Computed values

splitting of Ni(CO)4* into Ni(CO)3* and CO* on the Ni2Al3(10-11) surface with aluminum as the outermost layer by optB88-vdW//rev-vdW-DF2 (remark: this method puts whole depositions too far uphill; a bond is so stretched that an adsorbate may be little more than its pieces) => reaction energy with each species adsorbed separately -0.61 eV
splitting of surface-bound SiH2I2 into adsorbed SiHI2 and one hydrogen adatom on the silicon-terminated (111) face of CoSi2 precovered with 5.4 cobalt atoms per square nanometer, A = 1.12 nm² by RPBE//rev-vdW-DF2 (remark: not checked against measurements; an adsorbed state may be short-lived; it may split as it lands) => reaction energy with each species adsorbed separately -0.64 eV
the reaction Ru(C6H6)(chd)* → Ru(chd)* + C6H6* on Ru(10-11), chd: 1,3-cyclohexadiene by rev-vdW-DF2 (remark: this method puts whole depositions too far uphill; an adsorbate's ring lies on the surface, and has nearly left its metal) => reaction energy with each species adsorbed separately -3.29 eV
the reaction N2H4* → NH2NH* + H* on Rh(111) precovered with 1.9 (EtCp) per nm², 1.57 nm² cell by rev-vdW-DF2 (remark: not checked against measurements) => reaction energy with each species adsorbed separately -0.30 eV
CH3CH2CH(ads) → CH3CH2C(ads) + H(ads) on the Ir(100) surface by r2SCAN+rVV10//rev-vdW-DF2 (remark: not checked against measurements) => reaction energy with each species adsorbed separately -0.96 eV
surface-fluorinated rutile SnO2(110) with F coverages of 4.7 nm⁻² (terminal) and 4.7 nm⁻² (bridging), etch step *SnF + *O + HF(g) + H2O(g) → *SnF-F + *O-H + H2O(g), where F is shared with Sn and Sn (HF splitting its H-F bond over SnF and O, with H2O as the proton's relay), cell area 1.29 nm² by ωB97M-V//r2SCAN+rVV10 (remark: not checked against measurements; other bonds change too; sensitive to the slab's thickness) => reaction energy from the separated reactants to the separated products, at the best site found 1.13 eV
reaction of adsorbed Pt(CH2CHCH2) with adsorbed O to give adsorbed Pt and adsorbed CH2CH(CH2)O on the (111) surface of platinum by RPBE//rev-vdW-DF2 (remark: this method puts whole depositions too far uphill) => reaction energy with each species adsorbed separately 0.72 eV
RuCl(CO)(a) → Ru(CO)(a) + Cl(a) on RuAl(110)-Al/Ru by rev-vdW-DF2 (remark: this method puts whole depositions too far uphill) => reaction energy with each species adsorbed separately 0.46 eV
reaction Ni(tmeda)Cl2* + Al* → Ni(tmeda)Cl* + AlCl* on Al-terminated NiAl(100), tmeda: tetramethylethylenediamine by r2SCAN+rVV10//rev-vdW-DF2 (remark: this method puts whole depositions too far uphill) => reaction energy with each species adsorbed separately 0.09 eV
reaction Si2H6* → 2 SiH3* on Si-terminated tetragonal MoSi2(112) precovered with 2.4 (CH3)3CN per nm², A = 1.65 nm² by optB88-vdW//rev-vdW-DF2 (remark: not checked against measurements) => reaction energy with each species adsorbed separately -0.65 eV
CH3NC(CH3)NCH2* dissociating to CH3NC(CH2)NCH2* + H* on Al/Cu-terminated η2-CuAl(001) (b < c < a) by optB88-vdW//rev-vdW-DF2 (remark: not checked against measurements) => reaction energy with each species adsorbed separately 0.72 eV
porous carbon-doped oxide (SiCOH) with a methyl-to-silicon ratio of 2:3 (Si27C18O45H54 supercell), reaction Si-CH3 + CH3OH → Si-OCH3 + CH4 of one molecule with one Si-CH3 bond, attack at the Si of one SiO3C1 unit, 1.85 Å bond picked for low final-state energy, leaving C attached to 3 H and 1 Si at 111°, 111° and 112° to this bond by r2SCAN+rVV10 (remark: this method missed its lab check on reaction energies; the glass is a bond-switching model) => reaction energy ΔE (from the isolated molecule and bare glass, byproduct released as gas, negative if favorable) -1.30 eV
SiCl2F2(a) → SiCl2F(a) + F(a) on Ti5Si3(0001)-Si/Ti by r2SCAN+rVV10//rev-vdW-DF2 (remark: not checked against measurements; run without spin, with rev-vdW-DF2's change with spin added; the program warned about an electronic state) => reaction energy with each species adsorbed separately -1.55 eV
the reaction Al(CH3CH(CH2)CH3)2Cl* → Al(CH3CH(CH2)CH3)Cl* + CH3CH(CH2)CH3* on Al-terminated D023-ZrAl3(110) by r2SCAN+rVV10//rev-vdW-DF2 (remark: this method puts whole depositions too far uphill) => reaction energy with each species adsorbed separately -0.15 eV
H-saturated 4H-SiC(000-1), where each top C atom holds one H, etch step (*Si)3CH + F(g) → (*Si)3C• + HF(g) (F• taking H), cell area 0.98 nm² by rev-vdW-DF2//r2SCAN+rVV10 (remark: not checked against measurements; on the hexagonally stacked one of this polytype's two terraces) => ΔE_rxn (separated reactants → separated products) -1.81 eV, reaction energy to the adsorbed products, referenced to the separated reactants, excluding desorption -2.27 eV, E_des of the gaseous product 0.47 eV
hydrogen-terminated germanium (111) with one Ge-H bond per top-layer atom, etch step (*Ge)SiHF2 + HF(g) + H2O(g) → *GeH + H2O(g) + SiHF3(g) (HF breaking the last Si-Ge back bond, with H2O as the proton's relay), in-plane cell area of 1.25 nm² by r2SCAN+rVV10 (remark: not checked against measurements; other bonds change too) => ΔE (separated reactants → separated products) -1.30 eV, E(adsorbed products) − E(separated reactants) -1.68 eV, E(both gaseous products desorbed) − E(both adsorbed) 0.38 eV
chlorine-passivated Si(100)-2×1 surface with one chlorine atom on each dimer atom, etch step (*Si)2(*SiCl)Si• + Cl2(g) → (*Si)2(*SiCl)SiCl + Cl(g) (the dangling bond taking Cl from Cl2), in-plane cell area of 1.18 nm² by rev-vdW-DF2//r2SCAN+rVV10 (remark: not checked against measurements; a state is metallic, and so sensitive to the k-mesh; the by-product is still bonded; without the halogen atom's spin-orbit coupling) => E(adsorbed products) − E(separated reactants) -2.77 eV
the reaction SiH3Cl* → SiH3* + Cl* on Si-terminated TaSi2(10-12) precovered with 9.2 Cl per nm², 1.53 nm² cell by rev-vdW-DF2 (remark: not checked against measurements; the surface itself rearranges; the layer rearranges into a lower form than its reference; the layer rearranges into a higher form than its reference, and a lower one may exist; an adsorbed state may be short-lived; the layer has a lower arrangement that the search missed; may include a further rebuilding of the surface; the layer is metastable) => reaction energy with each species adsorbed separately 1.31 eV
the reaction SiH3Cl* → SiH3* + Cl* on Co/Si-terminated CoSi(100) precovered with 1.9 (EtCp) per nm², 1.56 nm² cell by optB88-vdW//rev-vdW-DF2 (remark: not checked against measurements; it may split as it lands) => reaction energy with each species adsorbed separately -0.17 eV
(10-10) surface of β-Si3N4 terminated by NH2 (4.5 nm⁻²) and NH (4.5 nm⁻²), etch step (*N)SiF3 + HF(g) + HF(g) → *NH + HF(g) + SiF4(g) (HF breaking the last Si-N back bond, with a second HF as the proton's relay; once the site has reacted with 2 HF; the site also has a dative bond to *NH2), in-plane cell area of 1.32 nm² by HSE06-D3(BJ)//r2SCAN+rVV10 (remark: not checked against measurements) => ΔE (separated reactants → separated products) -0.26 eV
chlorine-passivated Si0.5Ge0.5(100)-2×1 surface with a single Cl bonded to every dimer atom, etch step (*Ge)(*Si)(*SiCl)GeCl + H(g) → (*Ge)(*Si)GeHCl + *SiCl• (H• breaking the Ge-Si dimer bond, from the Ge side), at a site with one Ge that starts bonded to Cl at 2.16, Si at 2.41, Si at 2.47 and Ge at 2.44 Å, whose 2.47 Å bond breaks, 1.22 nm² cell by r2SCAN+rVV10 (remark: not checked against measurements; one random arrangement of the alloy) => energy of the product state with respect to the non-interacting reactants -1.24 eV
fragmentation Ta(CH3)(NH2)Cl2(a) → Ta(CH3)Cl2(a) + NH2(a) on (10-11)-oriented ε-TaN with nitrogen termination by rev-vdW-DF2 (remark: this method puts whole depositions too far uphill) => reaction energy with each species adsorbed separately -0.51 eV
OH-terminated amorphous SiO2 (4.1 OH/nm²), reaction O-H* + O-Cu(dmap)* → (O)2Cu* + Hdmap (later ligand exchange; following O-H* + Cu(dmap)2 → O-Cu(dmap)* + Hdmap; the grafted Cu is bonded to one O of the surface; dmap = 1-dimethylamino-2-propoxo), surface supercell of 1.45 nm² by r2SCAN+rVV10 (remark: not checked against measurements; one patch of a glass that a learned potential made) => energy change of reaction to the separated products at the most favorable site identified 2.36 eV
bare Ti-terminated TiN(111), etch step O3(g) → 3 O (each on 3 Ti) (O3 breaking its O-O bond), cell area 0.93 nm² by RPBE//r2SCAN+rVV10 (remark: not checked against measurements; its electronic state is in doubt; r2SCAN+rVV10's magnetism here may be an artefact) => reaction energy ΔEr from the isolated reactants to the product -15.58 eV